formula & space group & functional & result \\
\hline
VNbBa2S6 & C2/m, no. 12 & r2SCAN shifted to the HSE06 gap & RI at 589 nm (close to the ab-plane normal) 3.63; index of refraction along b at a wavelength of 589 nm 3.52; RI at 589 nm (vibration direction 8° from a) 3.84 \\
PuSr2NaO6 & P2_1/c, no. 14 & r2SCAN shifted to the HSE06 gap & refractive index at 589 nm at 9° to the c axis 2.10; index of refraction along b at a wavelength of 589 nm 2.12; n (λ = 589 nm, E nearly ⊥ bc) 2.13 \\
NpOCl & R-3m, no. 166 & r2SCAN+rVV10 shifted to the HSE06 gap & ordinary index no at 589 nm (E ⊥ c) 2.43; refractive index nc at 589 nm 2.15 \\
LiPbBiF8 & I-4 & r2SCAN shifted to the HSE06 gap & ordinary index no at 589 nm (E ⊥ c) 1.71; refractive index nc at 589 nm 1.75 \\